Computed values

Q: What does ωB97M(2) with measured sublimation enthalpies and rev-vdW-DF2's formation energy of the solid give for the reaction 2 Ni(CH2CHCH2)2(g) + 3 SiH2Cl2(g) → Ni2Si(s) + 2 SiHCl3(g) + 4 CH3CHCH2(g) (remark: the same calculation in ωB97M-V missed its lab check)?
A: The reaction enthalpy at 298 K is -2.89 eV.

Q: What does LAK on r²SCAN geometries give for a Ga atom (bonded to 4 O; 2.95 Å from the defect) (the higher in coupling of 2 such) at an O vacancy (charge +2; the missing O was bonded to 1 In and 2 Ga; nearest metals Ga at 1.7 Å, In at 2.3 Å, Ga at 2.9 Å, Ga at 3.0 Å and In at 3.5 Å) in amorphous multicomponent oxide with In, Ga and Zn cations in a mole ratio of 3:2:1 (remark: such values missed their lab check; a learned potential made the glass)?
A: The quadrupole coupling C_Q of ⁷¹Ga is 20.0 MHz.

Q: What does r²SCAN give for SnO₂ in P4₂/mnm, tetragonal (rutile-type structure, uniaxial tension along [001], other stresses relaxed) (remark: past the first instability in r2SCAN)?
A: The distance between the Sn-O neighbours that the load stretches most (at 22.5% tensile strain) is 2.301 Å, the distance between the Sn-O neighbours that the load stretches most (at 25% tensile strain) is 2.332 Å, the distance between the Sn-O neighbours that the load stretches most (at 27.5% tensile strain) is 2.363 Å, the distance between the Sn-O neighbours that the load stretches most (at 30% tensile strain) is 2.395 Å, the distance between the Sn-O neighbours that the load stretches most (at 32.5% tensile strain) is 2.428 Å and the distance between the Sn-O neighbours that the load stretches most (at 35% tensile strain) is 2.461 Å.

Task: estimate the harmonic transition-state theory on RPBE//rev-vdW-DF2 result for the elementary step Ru(CO)₄* → Ru(CO)₃* + CO* on Ru(0001) at an O precoverage of 7.9 nm⁻² (surface cell area 1.02 nm²) (remark: a ligand is bound by another atom than usual).
Answer: log10 of the forward rate constant in s⁻¹ (200 °C) 11.7, log10 of the forward rate constant in s⁻¹ (300 °C) 11.9 and log10 of the forward rate constant in s⁻¹ (400 °C) 12.0

Q: What does DD-r²SCAN give for a Zr self-interstitial in monoclinic ZrO₂ in P2₁/c, monoclinic (μ_tot(q = 0) = 0 μB, μ_tot(q = -1) = 1 μB, q = 0 in a metastable atomic configuration)?
A: The mass-weighted displacement ΔQ between the charge states (0/-1) is 7.40 amu^½ Å and the largest displacement of an atom between the charge states (0/-1) is 0.65 Å.

Q: What does rev-vdW-DF2 on r²SCAN+rVV10 geometries give for one Pb adatom on freestanding monolayer h-BN with a ring vacancy of six atoms (remark: the same calculation in r2SCAN+rVV10 missed its lab check)?
A: The binding energy (at its deepest site, against the free atom, positive if bound) is 5.19 eV, the energy relative to the free atom (at the transition state for passing through) is -5.13 eV, the energy relative to an adatom on the pristine sheet (at its deepest site) is -4.71 eV and the energy relative to an adatom on the pristine sheet (at the transition state for passing through) is -4.64 eV.

Task: estimate the r²SCAN+rVV10 result for the etch step H2O2(g) → H2O (near the surface, with no covalent bond to it) + O (on the site's neighbour Si and a further Si), with the surface's Si-Si parted (the first reaction of H2O2 near the Si-Si back bond of (*Si)2(*SiH)SiH; biaxially strained by +2%) on Si(100)-(2×1):H with one H per dimer atom (1.23 nm² surface cell) (remark: this method missed its lab check on barriers; another bond may react more easily).
Answer: activation barrier (from the adsorbed state) 0.67 eV, transition-state energy (relative to the separated reactants) 0.36 eV, reverse barrier 5.50 eV and overall barrier (largest rise from any state to a later one) 0.67 eV

Task: estimate the HSE06 result for a regular Si-O bond near the interface of SiO2 on Si(001) (0.7 Å into the amorphous SiO2 from interface 1, total charge 0, reaction: among the atoms of Si-O + HF, a step that breaks F-H and forms Si-F and O-H) (remark: one path at one site in one model; a more direct path may be much lower; the reactants have a lower arrangement; not checked against measurements).
Answer: forward barrier 0.93 eV

Q: What does LAK ΔSCF on r²SCAN geometries give for an N atom (bonded to 6 Ti at 2.11 to 2.27 Å; bonded to the added Ti; in the electrode's outer plane) at Ti on Al's site (2.2 Å into the amorphous Al2O3 from the electrode's outer plane) in a stack of amorphous Al2O3 between TiN(001) electrodes with 5.2 more O per nm² (remark: atoms' shifts narrowly missed their lab check; one small model of the interface; the stack has a lower, rebuilt form)?
A: The core-level N 1s binding-energy shift (relative to the same atom without the defect) is 0.27 eV.

Task: estimate the rev-vdW-DF2 result for the reaction AlH2(N(CH3)2)* → AlH(N(CH3)2)* + H* on Al-terminated D023-ZrAl3(110) (remark: this method puts whole depositions too far uphill).
Answer: reaction energy (each species adsorbed separately) 0.12 eV

Task: estimate the r²SCAN+rVV10 result for a vacuum-separated Hf₀.₅Zr₀.₅O₂ (101) slab containing 3 cation planes and constructed from the tetragonal structure (space group P42/nmc) (orientation referred to a 3.6 × 3.6 × 5.2 Å cell, alternate Hf and Zr planes, in-plane dimensions relaxed with areas kept as cut, clean slab) (remark: this method missed its lab check).
Answer: change from the bulk in the spacing between cation layers 1 and 2 (counted from the face with the higher vacuum level) 8.5 % and change from the bulk in the spacing between cation layers 2 and 3 (counted from the face with the higher vacuum level) 8.7 %

Q: What does r²SCAN on HSE06 geometries give for Rh substituting for Zn in wurtzite ZnO in P6₃mc, hexagonal (charge 0, spin 3/2, about C3v symmetry, nucleus: O with 3 Zn at 1.96 Å and 1 Rh at 2.12 Å, 2.12 Å from the atom with the most spin, mean of 3 alike)?
A: The quadrupole coupling eQVzz/h of ¹⁷O is -0.42 MHz and the net spin on the atom (in its Voronoi cell) is 0.157 electrons.

Task: estimate the TASK on r²SCAN geometries result for GaSb:Ge (F-43m, N_Ge = 5.5×10²⁰ cm⁻³, 3.12% of Sb sites) (without spin-orbit coupling, r2SCAN+rVV10 cell size and shape kept as before doping, periodically spaced neutral dopants) (remark: not checked against measurements).
Answer: band velocity relative to the undoped band's (corrected for the array's band folding, at the Fermi surface) 1, spectral weight kept by the unfolded band (at the Fermi surface) 99 %, share of the band on Ge (at the Fermi surface) 2.4 % and share of the band on the replaced atom before doping (at the Fermi surface) 2.4 %

Task: estimate the HSE06 on r²SCAN geometries result for a Ga atom (bonded to 5 O at 1.88 to 1.97 Å) in amorphous In-Ga-O with In:Ga = 1:5 (sample 7, generated by quenching, no defect introduced) (remark: such values missed their lab check; a learned potential made the glass).
Answer: quadrupole coupling C_Q of ⁷¹Ga 19.9 MHz

Q: What does harmonic transition-state theory on rev-vdW-DF2 give for CHCHCC* → CHCC* + CH* on Si/Ti-terminated Ti₅Si₃(0001) (remark: this method missed its lab check on barriers; the program warned about an electronic state; a much lower path may exist)?
A: The log10 of the forward rate constant in s⁻¹ (200 °C) is -2.9, the log10 of the forward rate constant in s⁻¹ (300 °C) is -0.1, the log10 of the forward rate constant in s⁻¹ (400 °C) is 1.9 and the log10 of the backward rate constant in s⁻¹ (300 °C, per site at unit coverages) is -7.8.

Q: What does RPBE//rev-vdW-DF2 give for the reaction MoH2Cp2* → MoHCp2* + H* on Mo(110) (remark: an adsorbate's ring lies on the surface, and has nearly left its metal; it probably has a faster way to split)?
A: The activation barrier from the adsorbed reactant is 0.16 eV.

Task: estimate the rev-vdW-DF2 result for an ordered monolayer of the phosphonic acid C6H7O3P (R-PO(OH)2 → RPO3H* + ½ H2, R = phenyl) on clean Al(111) single-crystal surface (3.63 molecules/nm², 1 per cell) (remark: not checked against measurements).
Answer: work function of the uncoated surface 4.25 eV

Q: What does r²SCAN give for an O atom (neighbours Ga at 2.09 Å (which has 5 O), In at 2.15 Å (5 O), In at 2.18 Å (6 O), In at 2.23 Å (6 O); 2.95 Å from the defect) at interstitial H (charge -1; as H on metal; nearest metals In at 1.9 Å, In at 2.0 Å, Ga at 3.2 Å, Ga at 3.2 Å and In at 3.5 Å) in amorphous In-Ga oxide (In:Ga = 1:2) (remark: such values missed their lab check; a learned potential made the glass; usually not the lowest form at this charge; includes a lasting rearrangement of the glass)?
A: The quadrupole coupling C_Q of ¹⁷O is 2.52 MHz and the field-gradient asymmetry η is 0.82.

Task: estimate the RPBE on rescaled r²SCAN geometries result for a free-standing 1.76 nm thick (110) film of Os2Al3 in I4/mmm (8 atomic layers) (remark: this method missed its lab check on elements' work functions).
Answer: work function 4.69 eV

Q: What does r²SCAN+rVV10//rev-vdW-DF2 give for Si₂H₆* → 2 SiH₃* on Si-terminated Mo₃Si(110) with 8.9 nm⁻² of preadsorbed Si (surface cell area 1.35 nm²) (remark: the same calculation in rev-vdW-DF2 missed its lab check on clean surfaces' barriers; it binds differently on the clean surface; the clean surface's value is doubtful)?
A: The energy of the transition state less that on the clean surface, both relative to the gas is 1.99 eV.

Q: What does LAK on r²SCAN geometries give for an O atom (bonded to 1 In, 1 Ga and 1 Zn; 2.66 Å from the defect) at interstitial H (charge -1; as H on metal; nearest metals Zn at 1.7 Å, In at 1.9 Å, Zn at 2.5 Å, Ga at 2.9 Å and In at 3.2 Å) in amorphous multicomponent oxide with In, Ga and Zn cations in a mole ratio of 5:1:3 (remark: such values missed their lab check; a learned potential made the glass; usually not the lowest form at this charge)?
A: The quadrupole coupling C_Q of ¹⁷O is 4.74 MHz.

Task: estimate the HSE06 result for P in an interstitial position in stibnite Sb₂S₃.
Answer: distance from the P atom to its nearest neighbour, S (charge +5) 1.98 Å, distance from the P atom to its nearest neighbour, S (charge +3) 2.05 Å, distance from the P atom to its nearest neighbour, S (charge +1) 2.07 Å, distance from the P atom to its nearest neighbour, S (charge -1) 2.03 Å and distance from the P atom to its nearest neighbour, S (charge -3) 2.06 Å

Task: estimate the rev-vdW-DF2 result for the reaction SiH3SiHSiH3* → SiH3SiH* + SiH3* on Si-terminated Mo5Si3(110) (remark: not checked against measurements).
Answer: reaction energy (each species adsorbed separately) -0.99 eV

Q: What does HSE06 on r²SCAN geometries give for a Ga atom (bonded to 4 O at 1.79 to 1.89 Å) in amorphous Ga-Zn-O with Ga:Zn = 1:2 (sample 6, generated by quenching, no defect introduced) (remark: such values missed their lab check; a learned potential made the glass; the sign means little, as η is near 1)?
A: The quadrupole coupling C_Q of ⁷¹Ga is -19.1 MHz.